Calculated properties

Formula; Space group; System; Method; Remark; Energy of formation [eV]
Sr4SSe3; #13; neutral S-site vacancy (VS), 32-atom cell, from the pure elements; MACE-MPA-0 (machine-learned potential); -; 4.8
Ag2GaAlO4; #82; neutral Ag-site vacancy (VAg) (site 2 of 2), 32-atom cell, from the pure elements; BEEF-vdW; doubtful: it includes the strain energy of another functional's geometry; 0.8
HfZr4Nb2N7; #8; neutral Zr-site vacancy (VZr) (site 4 of 4), 42-atom cell, from the pure elements; mBEEF; doubtful: it includes the strain energy of another functional's geometry; 2.2
Ti4Zn; I4/mmm; neutral Ti vacancy (next to 8 Ti and 4 Zn), 25-atom cell, Ti-rich; MS-PBEl; doubtful: it includes the strain energy of another functional's geometry; 2.1
TlHSnF6; P1; neutral F vacancy (site 6 of 6), 36-atom cell, from the pure elements; DFT-LDA; doubtful: it includes the strain energy of another functional's geometry; 4.1
Ir2Al3; #164; neutral interstitial Kr atom (Kr_{i}), 45-atom cell, Al-rich; DFT-LDA; doubtful: it includes the strain energy of another functional's geometry; 3.4
Mg3La4Zn; #123; neutral Zn-site vacancy (VZn), 32-atom cell, from the pure elements; SevenNet-0 (machine-learned potential); -; 1.0
SrAu11Cu; P-1; neutral Au vacancy (next to 8 Au and 2 Cu), 26-atom cell, from the pure elements; r2SCAN+SOC; doubtful: it includes the strain energy of another functional's geometry; 1.0
KTaO3; #221; neutral interstitial H atom (H_{i}), 40-atom cell, from the pure elements; MACE-MPA-0 (machine-learned potential); -; 0.4
K2CdSnS4; C2; neutral K interstitial, 32-atom cell, from the pure elements; r2SCAN+rVV10; -; 0.1
YScPd; P31m; neutral Pd vacancy (9-fold site), 27-atom cell, from the pure elements; OFR2; doubtful: it includes the strain energy of another functional's geometry; 3.2
GeSi7; Pmma; neutral Si vacancy (site 5 of 5), 32-atom cell, Si-rich; HSE06 hybrid DFT; doubtful: it includes the strain energy of another functional's geometry; 4.0
Ni3InSn5; #191; neutral Sn-site vacancy (VSn) (next to 6 Ni), 27-atom cell, from the pure elements; r2SCAN+SOC; doubtful: it includes the strain energy of another functional's geometry; 2.1
MgY3Ni8; #8; neutral Y-site vacancy (VY) (next to 12 Ni and 4 Y), 36-atom cell, from the pure elements; DFT-LDA; doubtful: it includes the strain energy of another functional's geometry; 2.0
TaMo4CN4; P3m1; neutral Ta-on-Mo antisite (site 1 of 4), 40-atom cell, from the pure elements; vdW-DF3-opt2; doubtful: it includes the strain energy of another functional's geometry; -1.9
Y7CoI12; #148; neutral I-site vacancy (VI) (site 1 of 2), 40-atom cell, from the pure elements; DFT (PBEsol); doubtful; 3.3